DFT results

Crystal, Case, Theory, Remark, Position of the 0/-2 charge transition level relative to the valence-band maximum of 4H-SiC [eV]
Si-site C near the boundary between SiO2 and polar-face 4H-SiC, "1.3 Å inside the a-SiO2 layer, measured from interface 2 with the C-face (000-1) of 4H-SiC, site bonded to 4 O atoms", HISS, one site in one model; includes a wider rearrangement of the stack; involves a charge that breaks a bond of the interface's own; the same calculation in HSE06 missed its lab check, 2.88